Computed values

Ba2CaTcO6 (I4/m) by hybrid DFT (HSE06) => density of states within about 0.2 eV of the Fermi level 0.459 states/eV per atom
Ag2Au6GeSb (C2), keeping the Ag2Au6InSb lattice by DFT (r2SCAN) => density of states within about 0.2 eV of the Fermi level 0.250 states/eV per atom
AuCu I, under biaxial strain of -4.5% in the (100) plane, other dimensions fixed by DFT (PBEsol) => density of states within about 0.2 eV of the Fermi level 0.265 states/eV per atom, mean Fermi velocity 11.51 10⁵ m/s, energy relative to the unstrained cell 82.91 meV/atom, mean in-plane stress, positive in tension -21.74 GPa
HfV5 (P2/m), keeping the TiV5 lattice by DFT (r2SCAN) => density of states within about 0.2 eV of the Fermi level 1.554 states/eV per atom
SnSi7C2 (Imm2) by hybrid DFT (HSE06) => density of states within about 0.2 eV of the Fermi level 0.159 states/eV per atom
Y2Mn2CSi2 (C2/m), spin-paired calculation by MS-PBEl => density of states within about 0.2 eV of the Fermi level 0.686 states/eV per atom
Pt5CuP (P4/mmm), +0.75% equibiaxial strain in (001) by hybrid DFT (HSE06) => density of states within about 0.2 eV of the Fermi level 0.525 states/eV per atom
HfMnSe4 (C2/m) by optPBE-vdW => density of states within about 0.2 eV of the Fermi level 0.232 states/eV per atom, spin polarisation near the Fermi level 37.73 %, largest spin moment on one atom 3.066 μB
SrRhHgGa2 (P4/mmm), on the lattice of SrCoHgGa2 by vdW-DF => density of states within about 0.2 eV of the Fermi level 0.500 states/eV per atom
FeCoSe (P-3m1) by rev-vdW-DF2 => density of states within about 0.2 eV of the Fermi level 0.752 states/eV per atom, spin polarisation near the Fermi level -14.41 %, largest spin moment on one atom 2.345 μB
Hf2CAs (P6_3/mmc), keeping the Hf2CSb lattice by vdW-DF-cx => density of states within about 0.2 eV of the Fermi level 0.538 states/eV per atom
CoS (P42/mmc) by DFT (PBEsol) => density of states within about 0.2 eV of the Fermi level 0.878 states/eV per atom, mean Fermi velocity 2.741 10⁵ m/s
TiMo4Al (C2/m), +1.5% uniaxial strain along [001] by DFT (PBEsol) => density of states within about 0.2 eV of the Fermi level 0.833 states/eV per atom, energy relative to the unstrained cell 2.526 meV/atom, uniaxial stress, positive in tension 3.610 GPa
LiRu2P (Cmcm) by DFT (PBEsol) => density of states within about 0.2 eV of the Fermi level 0.386 states/eV per atom
CaTl2Bi2 (I4/mmm) by HISS => density of states within about 0.2 eV of the Fermi level 0.410 states/eV per atom, energy relative to the P63/mmc structure 15.15 meV/atom
MgY2Ni4Si3 (P-4m2), +1.5% equibiaxial strain in (110) by rMGGAC (remark: doubtful: the run may have ended in a false, metastable or unconverged electronic or spin state) => density of states within about 0.2 eV of the Fermi level 0.600 states/eV per atom
LaCo2Zn2 (I4/mmm), keeping the LaPt2Zn2 lattice by DFT (LDA) => density of states within about 0.2 eV of the Fermi level 1.314 states/eV per atom, spin polarisation near the Fermi level -55.62 %, largest spin moment on one atom 1.002 μB
Sc2Rh4Zn2B (I4/mmm) by DFT (r2SCAN) => density of states within about 0.2 eV of the Fermi level 0.399 states/eV per atom
BaMnAs (P4/nmm), P = 4.5 GPa by BLYP (remark: doubtful: it relaxed to a cell whose proportions differ from the given one's by over 8%) => density of states within about 0.2 eV of the Fermi level 0.615 states/eV per atom, spin polarisation near the Fermi level -44.74 %, largest spin moment on one atom 2.154 μB
NiPd2Sn4 (Cm), -1.5% biaxial strain in the (010) plane by DFT (LDA) => density of states within about 0.2 eV of the Fermi level 0.400 states/eV per atom
NbRe2S3Se3 (P3m1) by DFT (LDA) => density of states within about 0.2 eV of the Fermi level 0.853 states/eV per atom
SrRhO3 (P6_3/mmc) by DFT (LDA) => density of states within about 0.2 eV of the Fermi level 0.454 states/eV per atom
NiCu6 (Fmmm) by DFT (LDA) => density of states within about 0.2 eV of the Fermi level 0.423 states/eV per atom
ScPtAu2 (P4/mmm) by r2SCAN-L => density of states within about 0.2 eV of the Fermi level 0.797 states/eV per atom, mean Fermi velocity 3.520 10⁵ m/s
Mg2Sc6O (Fm-3m) by DFT (LDA) => density of states within about 0.2 eV of the Fermi level 1.071 states/eV per atom
Hf3Pd2Sn3 (P-62m) by TM => density of states within about 0.2 eV of the Fermi level 0.521 states/eV per atom
In2NBi (P3m1), keeping the In2NSb lattice by DFT (LDA) => density of states within about 0.2 eV of the Fermi level 0.375 states/eV per atom
MnFeCo2Ni4 (Pmm2), -3% equibiaxial strain in (001) by DFT (LDA) => density of states within about 0.2 eV of the Fermi level 1.141 states/eV per atom, spin polarisation near the Fermi level -11.47 %, largest spin moment on one atom 2.987 μB
NbWMoSe6 (Cm), -3% equibiaxial strain in (010) by rVV10 => density of states within about 0.2 eV of the Fermi level 0.439 states/eV per atom, energy relative to the unstrained cell 14.73 meV/atom, mean in-plane stress, positive in tension -3.857 GPa
BaCdPt (P4/nmm) by DFT (PBEsol) => density of states within about 0.2 eV of the Fermi level 0.332 states/eV per atom
MoCr5AlGa (Pmm2), +2.4% equibiaxial strain in (001) by rSCAN => density of states within about 0.2 eV of the Fermi level 0.638 states/eV per atom
Na4SnP2 (R-3m) by r2SCAN+rVV10 => density of states within about 0.2 eV of the Fermi level 0.389 states/eV per atom